compound	case	theory	remark	relative enthalpy at 298 K (vs. separated reactants) [kJ/mol]
reactant complex of the gas-phase abstraction Ru(cymene)(chd) + H → Ru(cyclo[CH2CHCHCHCHCH])(cymene) + H2	doublet; chd: 1,3-cyclohexadiene, cymene: p-cymene	r²SCAN-D4//ωB97X-D3(BJ)	not checked against measurements	-95.1